Calculated properties

LaYV2O8 (I-4m2), temperature: 300 by Boltzmann equation in PET-MAD, on a structure that the potential relaxed and DFT didn't → mean LTC at 300 K (phonon Boltzmann equation, machine-learned force field) 4.87 W/m-K, κL along the highest-κL direction (BTE, MLIP, 300 K) 6.30 W/m-K, lowest principal lattice thermal conductivity (LTC) at 300 K from a phonon BTE calculation with a machine learning potential (MLP) 4.16 W/m-K, anisotropy factor κ_lat(max)/κ_lat(min) at T = 300 K from the BTE with MLIP force constants 1.52, average lattice thermal conductivity without isotope scattering at 300 K from the Boltzmann transport equation with a machine-learned interatomic potential 4.88 W/m-K, mean frequency-normalised phonon linewidth at 300 K from MLIP-based Boltzmann transport 3.25 %
Sr7Pb3N2 (strontium lead nitride) (#65), temperature: 300 by Boltzmann equation in PET-MAD, on a structure that the potential relaxed and DFT didn't (remark: without scattering by electrons; metallic, and in good metals electrons carry most of the heat; the lattice part leaves out scattering by electrons, so may be too high) → mean LTC at 300 K (phonon Boltzmann equation, machine-learned force field) 1.47 W/m-K, κL along the highest-κL direction (BTE, MLIP, 300 K) 1.85 W/m-K, lowest principal lattice thermal conductivity (LTC) at 300 K from a phonon BTE calculation with a machine learning potential (MLP) 0.84 W/m-K, anisotropy factor κ_lat(max)/κ_lat(min) at T = 300 K from the BTE with MLIP force constants 2.20, average lattice thermal conductivity without isotope scattering at 300 K from the Boltzmann transport equation with a machine-learned interatomic potential 1.48 W/m-K, a-axis lattice thermal conductivity at 300 K (BTE, machine-learned potential) 1.85 W/m-K